DFT results

- Ge2PbC2 (Ima2): TM electronic density of states near the Fermi level (within about 0.2 eV) 0.349 states/eV per atom
- MnPdS2 (R-3m): LDA (remark: doubtful: it includes the strain energy of another functional's geometry) E_f -0.5 eV atom⁻¹
- NbCu3 (Pm-3m): LDA electronic density of states near the Fermi level (within about 0.2 eV) 1.784 states/eV per atom, Fermi velocity averaged over the Fermi surface 1.945 10⁵ m/s, spin polarisation in the vicinity of the Fermi level -6.19 %
- NbSeS (P-3m1), P-3m1 order with 38% unlike pairs: r2SCAN+D3(BJ) E_f -1.1 eV atom⁻¹
- Pb4SnS2Se3 (R-3m): r2SCAN average volume per atom 28 Å³/atom
- MgSn2O3 (C2/m), biaxially strained by -1% in the (001) plane: r2SCAN+D3(BJ) electron effective mass m* 0.63 m_0
- Ba2CdSeO6 (Fm-3m): r2SCAN Voigt–Reuss–Hill shear modulus 67.14 GPa, Young's modulus (Voigt–Reuss–Hill average) 171.9 GPa, elastic constant C11 216.6 GPa, elastic constant C12 87.32 GPa, elastic constant C44 68.87 GPa
- NbTiSnS6 (P3m1): HSE06 (remark: doubtful: it includes the strain energy of another functional's geometry) E_f -0.9 eV atom⁻¹
- WCu5 (Amm2), biaxially strained by -3% in the (100) plane: r2SCAN longest W bond length in the first coordination shell 2.639 Å, ε⊥ (normal to the (100) plane) 2.447 %
- ordered Zn0.8Hg0.2S0.8Te0.2 (Cm): r2SCAN computed Eg (direct) 0.729 eV
- ScNiGa (P-62m), uniaxial strain ε = +3% along [1-100]: PET-OMat-S (machine-learned potential) E(ε) − E(0) 5.126 meV atom⁻¹, axial stress under uniaxial loading (tensile positive) 3.618 GPa
- MnFePtNi9 (P4mm), biaxially strained by -2.4% in the (001) plane: PBEsol average volume per atom 11 Å³/atom
- GdCu2 (Imma), -1.5% biaxial strain in the (001) plane: HSEsol electronic density of states near the Fermi level (within about 0.2 eV) 0.516 states/eV per atom, spin polarisation in the vicinity of the Fermi level -0.87 %, largest local magnetic moment (spin contribution) 7.189 μ_B
- SbS (P-3m1), +1% equibiaxial strain in (0001), other strain components zero: rVV10 E(ε) − E(0) 1.954 meV atom⁻¹, average in-plane stress (σxx + σyy)/2 (tensile > 0) 1.158 GPa
- ordered PbS0.25Se0.5Te0.25 (C2/m), biaxially strained by +1.5% in the (001) plane: r2SCAN longest S bond length in the first coordination shell 3.081 Å, ε⊥ (normal to the (001) plane) -1.137 %
- CH4N2S (P4/nmm): SevenNet-0+D3(BJ) (machine-learned potential) average volume per atom 10 Å³/atom
- Sc6IrCo5 (Cmmm), uniaxial strain ∥ [001]: +4.5%, transverse dimensions constant: r2SCAN net magnetic moment μ 0.1 Bohr magnetons per atom
- Cu3Pd3In2SnSb (Pm), +0.5% biaxial strain in the (001) plane: PBEsol electronic density of states near the Fermi level (within about 0.2 eV) 0.284 states/eV per atom, average in-plane stress (σxx + σyy)/2 (tensile > 0) 0.924 GPa
- C7H10O5 (P21), at 0.5 GPa: PET-MAD-S 1.6+D3(BJ) (machine-learned potential) (remark: without LO-TO splitting) ω_max(Γ) 3328 cm-1
- AlVO4 (I41/amd), on the lattice of ScVO4: N12-SX computed energy band gap 4.1 eV
- Ba2AuAg3Ge4 (P-4m2), at a pressure of 3 GPa: r2SCAN electronic density of states near the Fermi level (within about 0.2 eV) 0.443 states/eV per atom
- C16H22S8 (P-1): rVV10 ρ 1.454 g/cc, ⟨dNN⟩ 1.248 Å, a-axis lattice constant 7.369 Å, unit-cell parameter b 8.317 Å, c lattice constant 9.683 Å, average distance from the S site to its first coordination shell 1.742 Å
- Ba4ZnO5 (I4): PBEsol electron effective mass m* 0.39 m_0
- MoIr3Al2 (P4/mmm): LDA E_f -0.8 eV atom⁻¹
- CdIn2SiO6 (R3), uniaxial strain ε = +4.5% along [0001]: r2SCAN electron effective mass m* 0.22 m_0
- NaTaF6 (sodium hexafluorotantalate) (P4_2/mcm), +4.5% shear deformation between [001] and [110]: HSE06 computed energy band gap 8.5 eV
- ordered CsLaTe0.5Se1.5 (P3m1), +3% equibiaxial strain in (11-20), other strain components zero: evGW0@r2SCAN computed Eg (direct) 3.497 eV
- LiGe2 (R-3m), uniaxial strain ∥ [0001]: +3%, transverse dimensions constant: PBEsol electronic density of states near the Fermi level (within about 0.2 eV) 0.351 states/eV per atom, Fermi velocity averaged over the Fermi surface 7.387 10⁵ m/s, E(ε) − E(0) 2.422 meV atom⁻¹, axial stress under uniaxial loading (tensile positive) 1.373 GPa
- YSeCl (Pmmn): LDA (remark: doubtful) electron effective mass m* 0.58 m_0
- Y2Fe8SiGe (Immm): PET-OMat-S (machine-learned potential) compression modulus 108 GPa
- CHCl3 (trichloromethane) (P6_3), at a pressure of 3 GPa: rVV10 average volume per atom 17 Å³/atom
- anti-ReO3 cuprous nitride, +3.6% shear deformation between [001] and [110]: HSE06 computed energy band gap 0.9 eV; vs experiment: unstrained Cu3N (anti-ReO3, Pm-3m): optical gap 1.92 eV (UV-vis absorption)